Calculated properties

Q: What does DFT (PBE) give for MnFe2CoNi2 (P2/m)?
A: The magnetic moment per atom is 2.0 Bohr magnetons per atom.

Task: estimate the DFT (LDA) result for the CuCo4 (001) surface (Immm, No. 71) (12.2 Å slab).
Answer: magnetic moment per atom 1.3 Bohr magnetons per atom